Simulation summary

## Y3Mg2RhIr2Sn (Amm2)
r2SCAN results
Re εr at 633 nm wavelength: -0.62
imaginary permittivity ε″ at 633 nm: 17

## Hf2Co2Pt (P4/mbm)
r2SCAN results
net magnetic moment μ: 0.30 μB/atom

## Cs2Cu2HgCl6 (C2/m)
r²SCAN+rVV10 shifted to the HSE06 gap results
static index of refraction (electronic only): 2.09
optical permittivity ε_opt: 4.39
n at 589 nm: 2.18
long-wavelength Δn: 0.144
birefringence Δn at 589 nm: 0.096
direct absorption edge (α = 1 μm⁻¹): 1.51 eV

## Hf2Pt3Au3 (R32)
r2SCAN results
calculated band gap: 0.00 eV

## GdCmZr2O7 (Imma)
r2SCAN results
hole effective mass along the b axis: 5.3 m0
effective hole mass along the crystallographic c axis: 9.3 m0
a-axis hole effective mass: 16 m0

## C10H22N4S2 (P2_1/c)
r²SCAN + SOC results
energy separation of the spin-split valence bands: 0.00 meV
valence-band linear Rashba/Dresselhaus spin-splitting coefficient: 0.00 eV Å
magnitude of the conduction-band spin splitting: 0.00 meV
spin-splitting strength α in the conduction band: 0.00 eV Å

## HfPtGa (P-62m)
r2SCAN results
intraband plasma frequency: 3.37 eV
RMS Fermi velocity: 6.38 ×10⁵ m/s
bulk resistivity × electron mean free path: 27.8 ×10⁻¹⁶ Ω m²
minimum plasma frequency: 0.74 eV
Drude plasma energy (maximum over directions): 5.74 eV
ρλ product along the best axis: 9.57 ×10⁻¹⁶ Ω m²

## CdS2O7 (P21/c)
r2SCAN results
zz component of the Cd electric-field-gradient tensor in its principal axis system: 1.24 ×10²¹ V/m²
EFG asymmetry parameter η at the Cd site: 0.93

## Pd12ZnBi3 (P4/mmm)
r2SCAN results
intraband plasma frequency: 2.34 eV
RMS Fermi velocity: 3.80 ×10⁵ m/s
bulk resistivity × electron mean free path: 37.0 ×10⁻¹⁶ Ω m²
minimum plasma frequency: 1.71 eV
Drude plasma energy (maximum over directions): 2.60 eV
ρλ product along the best axis: 30.7 ×10⁻¹⁶ Ω m²

## Y2Pt3AgAl4 (P-4m2)
r2SCAN results
Al 3p orbital occupancy per atom: 2.3
occupied Al 3p band center relative to the Fermi level: -3.27 eV

## Hf5AlSn2 (I4/mcm)
r2SCAN results
intraband plasma frequency: 2.33 eV
RMS Fermi velocity: 2.26 ×10⁵ m/s
bulk resistivity × electron mean free path: 23.3 ×10⁻¹⁶ Ω m²
minimum plasma frequency: 1.86 eV
Drude plasma energy (maximum over directions): 3.06 eV
ρλ product along the best axis: 14.8 ×10⁻¹⁶ Ω m²

## K2CaZrSe4 (P2/m)
HSE06 results
calculated direct band gap: 1.52 eV
calculated band gap in the presence of spin-orbit coupling: 1.46 eV

## ZrGa2 (Cmmm)
r2SCAN results
Re εr at 633 nm wavelength: 3.7
imaginary permittivity ε″ at 633 nm: 25

## CaYRhGe2 (C2/m)
r2SCAN results
average volume per atom: 21.0 Å³ per atom

## CaScAlSiO6 (P2_1/c)
r2SCAN results
formation enthalpy: -3.45 eV/atom

## BaZnPb (P63/mmc)
r2SCAN results
interband part of Im ε(ω) at a photon energy of 3 eV: 12
interband part of Im ε(ω) at a photon energy of 5 eV: 7.1